Computed values

Within GGA-PBEsol, tantalum pentoxide (space group I4/mmm, no. 139) (at 2 GPa) is found to have a change in volume of -1.307 %.